Simulation summary

| crystal | space group | theory | remark | total magnetic moment per atom [μ_B/atom] |
|---|---|---|---|---|
| LiNd(SeO4)2 | P-1 | r2SCAN | 4f moments left out | 0.0 |
| Sb2Se | P-3m1 | r2SCAN+D4 | - | 0.0 |
| Tb2PdAg | P4/mmm | r2SCAN | 4f moments left out | 0.0 |
| Y4Al2O9 | P21/c | r2SCAN+rVV10 | - | 0.0 |
| MgMo2O4 | Fd-3m | HSE06 | - | 0.0 |
| ScAl3 | R-3m | r2SCAN | - | 0.0 |
| Ti2Ni3Cu3 | R32 | r2SCAN | - | 0.0 |
| Al31BSb16P16 | C2 | HSEsol | - | 0.0 |
| benitoite-type BaSi4O9 | - | r2SCAN | - | 0.0 |
| CuGaSnS4 | I-4 | r2SCAN | - | 0.0 |
| LaInO | P4/nmm | r2SCAN | - | 0.0 |
| TaMo8 | I4/mmm | r2SCAN | - | 0.0 |
| Hg2Cd2ZnTe5 | C2 | r2SCAN+rVV10 | - | 0.0 |
| Ge4TeSe3 | Pmn21 | r2SCAN+rVV10 | - | 0.0 |
| Cu7Ge3 | C2/m | r2SCAN | - | 0.0 |
| Li4Sr3Ge2N6 | C2/m | r2SCAN | - | 0.0 |
| Zr3ZnGa3 | Cmcm | r2SCAN | - | 0.0 |
| Cu8Sn3MoSe4S8 | Cm | r2SCANh | - | 0.0 |
| K2Sb4S7 | C2/c | r2SCAN+rVV10 | - | 0.0 |
| scheelite SrWO4 | I41/a | r2SCAN+rVV10 | - | 0.0 |
| CdSiN2 | Pmc21 | HSE06 | - | 0.0 |
| Mg3Sc4O9 | R3 | r2SCAN | - | 0.0 |
| Li4Mo3O8 | C2 | r2SCAN+U+rVV10 | - | 0.0 |
| ordered inverse spinel Zn2SnO4 | P4322 | r2SCAN | - | 0.0 |